* copper zinc tin sulfide Cu$_2$ZnSnS$_4$ in Fmm2: HSE06 computed bandgap 1.2 eV
* intermetallic Zr$_2$Au$_4$Ga$_3$ in C2/m: r²SCAN+SOC computed bandgap 0.0 eV
* zirconium arsenide Zr$_3$As$_4$ in I$\bar{4}$3d, -1.6% [001] uniaxial strain: HSE06 computed bandgap 0.0 eV
* C$_7$H$_5$NO$_5$ in P$\bar{1}$, under biaxial strain of +1.5% in the (001) plane, other dimensions fixed: HSE06+D3 computed bandgap 3.7 eV
* C28H30O2S2 in P-1, at 2 GPa: DD-RSH-CAM computed bandgap 2.2 eV
* cesium thallium ruthenium bromide CsTlRuBr$_6$ in I$\bar{4}$m2: N12 computed bandgap 0.0 eV
* Zr6ZnSb2 in P-62m, at 1 GPa: PBEsol computed bandgap 0.0 eV
* Au4Ga3Bi3 in P3m1, on the lattice of Au4Ga3Sb3: HSE06 computed bandgap 0.0 eV
* intermetallic MoRh$_3$Al$_2$ in P4/mmm, -1.5% [001] uniaxial strain: LDA computed bandgap 0.0 eV
* intermetallic Ni$_3$Ag$_5$ in Cmmm, NM calculation: MS-PBEl computed bandgap 0.0 eV
* intermetallic Mn$_2$RuGa in P4/mmm, with the lattice vectors of Mn$_2$FeGa: MS-B86bl computed bandgap 0.0 eV
* Cd$_4$MnS$_4$Se in I$\bar{4}$, collinear AFM, moments changing sign from one (101) plane to the next: HSE06 computed bandgap 2.2 eV
* GdSH in P4/nmm, at 2 GPa: WC computed bandgap 0.0 eV
* calcium yttrium ruthenium oxide Ca$_2$YRuO$_6$ in C2/m: PBEsol (remark: not the ground state) computed bandgap 0.0 eV
* lutetium titanium tin nitride Lu$_3$TiSn$_2$N$_2$ in P3m1: r2SCAN computed bandgap 0.0 eV
* AsSTa in P4/nmm: HSE06 computed bandgap 0.0 eV